{"compound": "Mg1 Pd2 Pt1", "space_group": "No. 123", "system": "+1% biaxial strain in the (001) plane", "method": "PET-OMat-S (machine-learned potential)", "atomic volume [A^3/atom]": 16}
{"compound": "Au1 F2", "space_group": "No. 64", "system": "-2% uniaxial strain along [001]", "method": "rVV10", "atomic volume [A^3/atom]": 16}
{"compound": "Mg1 N1 O1 Sc1", "space_group": "No. 123", "system": "-1.2% uniaxial strain along [001]", "method": "r²SCAN", "atomic volume [A^3/atom]": 11}
{"compound": "CoPtCu10", "space_group": "C2/m", "method": "r²SCAN", "atomic volume [A^3/atom]": 12}
{"compound": "Ga2 Hf1 Zn1", "space_group": "No. 123", "method": "PBEsol", "atomic volume [A^3/atom]": 16}
{"compound": "Co3 Hf1 In3 Zn3 Zr2", "space_group": "No. 44", "method": "TM", "remark": "doubtful: the cell isn't fully relaxed", "atomic volume [A^3/atom]": 16}
{"compound": "CoNiCu", "space_group": "I4mm", "method": "SevenNet-0 (machine-learned potential)", "atomic volume [A^3/atom]": 11}
{"compound": "HgIn4As4S", "space_group": "R3m", "method": "PBEsol", "atomic volume [A^3/atom]": 28}
{"compound": "AuPS2", "space_group": "Cm", "system": "+0.8% uniaxial strain along [001]", "method": "PBEsol+D3(BJ)", "atomic volume [A^3/atom]": 20}
{"compound": "CrB-type ScSi", "system": "-2% uniaxial strain along [010]", "method": "r²SCAN", "atomic volume [A^3/atom]": 18}
{"compound": "stannite Cu2HgGeTe4", "method": "r²SCAN", "atomic volume [A^3/atom]": 29}
{"compound": "In3GaN4", "space_group": "R-3m", "method": "GFN1-xTB (tight binding)", "atomic volume [A^3/atom]": 13}